Calculated properties

With DFT-r2SCAN, we obtain for a suspended (11$\bar{2}$0)-oriented film, 1.22 nm in thickness, of Ru in P6$_{3}$/mmc (9 monolayers, 300 K, transport along [0001], projected onto atomic spheres) (remark: magnetic here, unlike the bulk, perhaps spuriously; functionals differ widely on its moments) a fraction of the ballistic conductance carried by layer 1 from the top of 13.5 %, a fraction of the ballistic conductance carried by layer 2 from the top of 11.2 %, a fraction of the ballistic conductance carried by layer 3 from the top of 10.0 %, a fraction of the ballistic conductance carried by layer 4 from the top of 10.0 % and a fraction of the ballistic conductance carried by layer 5 from the top of 10.4 %.
With DFT-r2SCAN, we obtain for a suspended (110)-oriented film, 2.95 nm in thickness, of RhAl in Pm$\bar{3}$m (14 monolayers, 300 K, transport along [001], projected onto atomic spheres) a layer-resolved ballistic conductance fraction (layer 7 from the top, mixed Al–Rh plane) of 6.3 %.
Calculations on a free-standing 0.73 nm thick (111) film of W in Im-3m (8 atomic layers, 300 K, current along [10-1], by projection on atomic spheres) with DFT-r2SCAN (remark: magnetic here, unlike the bulk, perhaps spuriously; functionals differ widely on its moments) yield a fraction of the ballistic conductance carried by layer 1 from the top of 17.7 %, a fraction of the ballistic conductance carried by layer 2 from the top of 10.3 %, a fraction of the ballistic conductance carried by layer 3 from the top of 14.1 % and a fraction of the ballistic conductance carried by layer 4 from the top of 7.8 %.
With DFT-r2SCAN, we obtain for a suspended (100)-oriented film, 1.21 nm in thickness, of NbAs in I4$_{1}$md (7 monolayers, 300 K, transport along [010], projected onto atomic spheres) (remark: magnetic here, unlike the bulk, perhaps spuriously; functionals differ widely on its moments; very sensitive to the Fermi level) a layer-resolved ballistic conductance fraction (layer 7 from the top, mixed Nb–As plane) of 21.5 %.
With DFT-r2SCAN, we obtain for a freestanding 0.61-nm-diameter nanowire oriented along the [100] direction of Cu in Fm$\bar{3}$m (9 atoms/cell, 300 K, I ∥ wire axis, site-projected within atomic spheres) a ballistic conductance projected onto the under-coordinated atoms, normalised to the total of 86.0 %.
Calculations on a suspended (101)-oriented film, 0.75 nm in thickness, of CuAl$_{2}$ in I4/mcm (atomic layers: 12, termination: Al on Cu (both surfaces), as-cut outer layer spacing: 0.34 Å, adsorbate: H (ordered, top surface, 4.3 atoms/nm²), temperature: 300 K, current direction: [1$\bar{1}$$\bar{1}$], projection: atomic spheres) with DFT-r2SCAN yield a relative contribution of atomic layer 12 from the top (aluminum) to the ballistic conductance of 6.8 %.
Calculations on a free-standing 3.06 nm thick (111) film of NiAl in Pm-3m (37 atomic layers, both faces Al-terminated, 300 K, current along [10-1], by projection on atomic spheres) with DFT-r2SCAN yield a relative contribution of atomic layer 1 from the top (aluminum) to the ballistic conductance of 0.7 %, a relative contribution of atomic layer 2 from the top (nickel) to the ballistic conductance of 3.8 %, a relative contribution of atomic layer 3 from the top (aluminum) to the ballistic conductance of 0.5 %, a relative contribution of atomic layer 4 from the top (nickel) to the ballistic conductance of 5.4 %, a relative contribution of atomic layer 5 from the top (aluminum) to the ballistic conductance of 0.4 % and a relative contribution of atomic layer 6 from the top (nickel) to the ballistic conductance of 5.6 %.
With DFT-r2SCAN, we obtain for a suspended (0001)-oriented film, 4.97 nm in thickness, of WC in P$\bar{6}$m2 (35 atomic planes, both outermost planes W, [11$\bar{2}$0] transport at 300 K, from projections onto atom-centered spheres) a relative contribution of atomic layer 1 from the top (tungsten) to the ballistic conductance of 10.5 %, a relative contribution of atomic layer 2 from the top (carbon) to the ballistic conductance of 1.2 %, a relative contribution of atomic layer 3 from the top (tungsten) to the ballistic conductance of 4.2 %, a relative contribution of atomic layer 4 from the top (carbon) to the ballistic conductance of 0.6 %, a relative contribution of atomic layer 5 from the top (tungsten) to the ballistic conductance of 3.7 % and a relative contribution of atomic layer 6 from the top (carbon) to the ballistic conductance of 0.6 %.
Calculations on a suspended (110)-oriented film, 1.81 nm in thickness, of MoSi$_{2}$ in I4/mmm (slab of 8 atomic layers, ordered F adlayer (5.6 atoms/nm²) on the top surface, 300 K, transport along [1$\bar{1}$$\bar{1}$], projected onto atomic spheres) with DFT-r2SCAN yield a ballistic conductance fraction on the F adatoms of 1.4 %, a layer-resolved ballistic conductance fraction (layer 1 from the top, mixed Mo–Si plane) of 33.9 %, a layer-resolved ballistic conductance fraction (layer 2 from the top, mixed Mo–Si plane) of 8.2 %, a layer-resolved ballistic conductance fraction (layer 3 from the top, mixed Mo–Si plane) of 5.7 %, a layer-resolved ballistic conductance fraction (layer 4 from the top, mixed Mo–Si plane) of 4.6 % and a layer-resolved ballistic conductance fraction (layer 5 from the top, mixed Mo–Si plane) of 4.3 %.
Calculations on a suspended (112)-oriented film, 1.09 nm in thickness, of TaP in I4$_{1}$md (thickness: 10 atomic layers, faces: nonequivalent, top termination: Ta, T: 300 K, current direction: [1$\bar{1}$0], projection: atomic spheres) with DFT-r2SCAN (remark: magnetic here, unlike the bulk, perhaps spuriously; functionals differ widely on its moments) yield a relative contribution of atomic layer 1 from the top (tantalum) to the ballistic conductance of 30.2 %, a relative contribution of atomic layer 2 from the top (phosphorus) to the ballistic conductance of 2.3 %, a relative contribution of atomic layer 3 from the top (tantalum) to the ballistic conductance of 14.6 %, a relative contribution of atomic layer 4 from the top (phosphorus) to the ballistic conductance of 1.2 %, a relative contribution of atomic layer 5 from the top (tantalum) to the ballistic conductance of 11.5 % and a relative contribution of atomic layer 6 from the top (phosphorus) to the ballistic conductance of 1.0 %.
Calculations on a suspended (111)-oriented film, 1.82 nm in thickness, of IrAl in Pm$\bar{3}$m (21 atomic planes, both outermost planes Al, [10$\bar{1}$] transport at 300 K, from projections onto atom-centered spheres) with DFT-r2SCAN yield a relative contribution of atomic layer 1 from the top (aluminum) to the ballistic conductance of 2.3 %, a relative contribution of atomic layer 2 from the top (iridium) to the ballistic conductance of 15.4 %, a relative contribution of atomic layer 3 from the top (aluminum) to the ballistic conductance of 1.3 %, a relative contribution of atomic layer 4 from the top (iridium) to the ballistic conductance of 8.8 %, a relative contribution of atomic layer 5 from the top (aluminum) to the ballistic conductance of 0.4 % and a relative contribution of atomic layer 6 from the top (iridium) to the ballistic conductance of 8.0 %.
With DFT-r2SCAN, we obtain for a suspended (001)-oriented film, 1.67 nm in thickness, of NiSi in Pnma (24 atomic planes, both surfaces ending in Si 0.59 Å above the adjacent Ni plane as cut, current in the [010] direction at 300 K, from atomic-sphere projections) (remark: a slightly lower magnetic state may exist) a relative contribution of atomic layer 1 from the top (silicon) to the ballistic conductance of 3.5 %, a relative contribution of atomic layer 2 from the top (nickel) to the ballistic conductance of 8.5 %, a relative contribution of atomic layer 3 from the top (nickel) to the ballistic conductance of 7.1 %, a relative contribution of atomic layer 4 from the top (silicon) to the ballistic conductance of 1.6 %, a relative contribution of atomic layer 5 from the top (silicon) to the ballistic conductance of 1.4 % and a relative contribution of atomic layer 6 from the top (nickel) to the ballistic conductance of 6.1 %.
With DFT-r2SCAN, we obtain for a suspended (100)-oriented film, 3.1 nm in thickness, of CoSi$_{2}$ in Fm$\bar{3}$m (23 atomic planes, both outermost planes Si, [011] transport at 300 K, from projections onto atom-centered spheres) a relative contribution of atomic layer 1 from the top (silicon) to the ballistic conductance of 4.3 %, a relative contribution of atomic layer 2 from the top (cobalt) to the ballistic conductance of 8.3 %, a relative contribution of atomic layer 3 from the top (silicon) to the ballistic conductance of 1.6 %, a relative contribution of atomic layer 4 from the top (cobalt) to the ballistic conductance of 5.8 %, a relative contribution of atomic layer 5 from the top (silicon) to the ballistic conductance of 1.6 % and a relative contribution of atomic layer 6 from the top (cobalt) to the ballistic conductance of 6.4 %.
Calculations on a suspended (100)-oriented film, 0.5 nm in thickness, of NbP in I4$_{1}$md (3 monolayers, 300 K, transport along [010], projected onto atomic spheres) with DFT-r2SCAN (remark: magnetic here, unlike the bulk, perhaps spuriously; functionals differ widely on its moments) yield a layer-resolved ballistic conductance fraction (layer 1 from the top, mixed Nb–P plane) of 36.9 % and a layer-resolved ballistic conductance fraction (layer 2 from the top, mixed Nb–P plane) of 26.3 %.
With DFT-r2SCAN, we obtain for a suspended (100)-oriented film, 0.64 nm in thickness, of TiN in Fm$\bar{3}$m (slab of 3 atomic layers, ordered H adlayer (5.6 atoms/nm²) on the top surface, 300 K, transport along [011], projected onto atomic spheres) (remark: the adsorbed layer is unstable against desorbing as molecules) a ballistic conductance fraction on the H adatoms of 0.0 %, a layer-resolved ballistic conductance fraction (layer 1 from the top, mixed Ti–N plane) of 21.2 %, a layer-resolved ballistic conductance fraction (layer 2 from the top, mixed Ti–N plane) of 41.4 % and a layer-resolved ballistic conductance fraction (layer 3 from the top, mixed Ti–N plane) of 37.4 %.
Calculations on a freestanding 2.11-nm-diameter nanowire oriented along the [100] direction of Al in Fm$\bar{3}$m (88 atoms/cell, 300 K, I ∥ wire axis, site-projected within atomic spheres) with DFT-r2SCAN (remark: the k-mesh may miscount a channel) yield a ballistic conductance projected onto the under-coordinated atoms, normalised to the total of 44.0 %.
With DFT-r2SCAN, we obtain for a free-standing 1.1 nm thick (100) film of CoSi in P213 (20 atomic layers, both faces Co/Si-terminated and cut 0.87 Å above the next Co/Si layer, with 5.2 F atoms/nm² adsorbed in an ordered layer on the top face, 300 K, current along the more conductive in-plane <100> axis, by projection on atomic spheres) (remark: magnetic here, unlike the bulk, perhaps spuriously; functionals differ widely on its moments) a relative contribution of atomic layer 6 from the top (silicon) to the ballistic conductance of 0.3 %, a relative contribution of atomic layer 7 from the top (silicon) to the ballistic conductance of 0.6 %, a relative contribution of atomic layer 8 from the top (cobalt) to the ballistic conductance of 6.5 %, a relative contribution of atomic layer 9 from the top (cobalt) to the ballistic conductance of 8.3 %, a relative contribution of atomic layer 10 from the top (silicon) to the ballistic conductance of 0.4 % and a relative contribution of atomic layer 11 from the top (silicon) to the ballistic conductance of 0.5 %.
With DFT-r2SCAN, we obtain for a suspended (110)-oriented film, 2.95 nm in thickness, of RuAl in Pm$\bar{3}$m (slab of 14 atomic layers, ordered N adlayer (7.9 atoms/nm²) on the top surface, 300 K, transport along [001], projected onto atomic spheres) (remark: magnetic here, unlike the bulk, perhaps spuriously; functionals differ widely on its moments) a layer-resolved ballistic conductance fraction (layer 6 from the top, mixed Al–Ru plane) of 7.3 %, a layer-resolved ballistic conductance fraction (layer 7 from the top, mixed Al–Ru plane) of 7.3 %, a layer-resolved ballistic conductance fraction (layer 8 from the top, mixed Al–Ru plane) of 7.3 %, a layer-resolved ballistic conductance fraction (layer 9 from the top, mixed Al–Ru plane) of 7.5 %, a layer-resolved ballistic conductance fraction (layer 10 from the top, mixed Al–Ru plane) of 7.5 % and a layer-resolved ballistic conductance fraction (layer 11 from the top, mixed Al–Ru plane) of 7.4 %.
With DFT-r2SCAN, we obtain for a suspended (110)-oriented film, 3 nm in thickness, of Ir in Fm$\bar{3}$m (22 monolayers, 300 K, transport along [1$\bar{1}$0], projected onto atomic spheres) a fraction of the ballistic conductance carried by layer 7 from the top of 4.4 %, a fraction of the ballistic conductance carried by layer 8 from the top of 4.4 %, a fraction of the ballistic conductance carried by layer 9 from the top of 4.3 %, a fraction of the ballistic conductance carried by layer 10 from the top of 4.4 % and a fraction of the ballistic conductance carried by layer 11 from the top of 4.4 %.
With DFT-PBEsol, we obtain for a suspended (111)-oriented film, 4.98 nm in thickness, of Pt in Fm$\bar{3}$m (22 monolayers, 300 K, transport along [10$\bar{1}$], projected onto atomic spheres) a fraction of the ballistic conductance carried by layer 1 from the top of 4.1 %, a fraction of the ballistic conductance carried by layer 2 from the top of 4.9 %, a fraction of the ballistic conductance carried by layer 3 from the top of 4.6 %, a fraction of the ballistic conductance carried by layer 4 from the top of 4.5 %, a fraction of the ballistic conductance carried by layer 5 from the top of 4.5 % and a fraction of the ballistic conductance carried by layer 6 from the top of 4.5 %.
With DFT-r2SCAN, we obtain for a suspended (101)-oriented film, 1.78 nm in thickness, of WSi$_{2}$ in I4/mmm (18 atomic planes, both surfaces ending in Si 0.99 Å above the adjacent W plane as cut, current in the [010] direction at 300 K, from atomic-sphere projections) a relative contribution of atomic layer 7 from the top (silicon) to the ballistic conductance of 0.6 %, a relative contribution of atomic layer 8 from the top (tungsten) to the ballistic conductance of 7.7 % and a relative contribution of atomic layer 9 from the top (silicon) to the ballistic conductance of 0.5 %.
With DFT-r2SCAN, we obtain for a free-standing 0.56 nm thick (111) film of PtAl in P213 (8 atomic layers, unlike faces with the top one Pt-terminated and cut 0.87 Å above the next Al layer, 300 K, current along [10-1], by projection on atomic spheres) a relative contribution of atomic layer 1 from the top (platinum) to the ballistic conductance of 8.1 %, a relative contribution of atomic layer 2 from the top (aluminum) to the ballistic conductance of 5.1 %, a relative contribution of atomic layer 3 from the top (platinum) to the ballistic conductance of 26.0 %, a relative contribution of atomic layer 4 from the top (aluminum) to the ballistic conductance of 1.1 %, a relative contribution of atomic layer 5 from the top (platinum) to the ballistic conductance of 13.8 % and a relative contribution of atomic layer 6 from the top (aluminum) to the ballistic conductance of 5.3 %.
Calculations on a suspended (110)-oriented film, 0.72 nm in thickness, of Al$_{3}$Sc in Pm$\bar{3}$m (5 atomic planes, both outermost planes Al, [001] transport at 300 K, from projections onto atom-centered spheres) with DFT-r2SCAN yield a relative contribution of atomic layer 1 from the top (aluminum) to the ballistic conductance of 11.7 %, a layer-resolved ballistic conductance fraction (layer 2 from the top, mixed Al–Sc plane) of 34.5 % and a relative contribution of atomic layer 3 from the top (aluminum) to the ballistic conductance of 7.6 %.
Calculations on a free-standing 1.41 nm thick (110) film of Nb in Im-3m (6 atomic layers, 300 K, current along [1-1-1], by projection on atomic spheres) with DFT-r2SCAN yield a fraction of the ballistic conductance carried by layer 1 from the top of 18.3 %, a fraction of the ballistic conductance carried by layer 2 from the top of 14.0 % and a fraction of the ballistic conductance carried by layer 3 from the top of 17.7 %.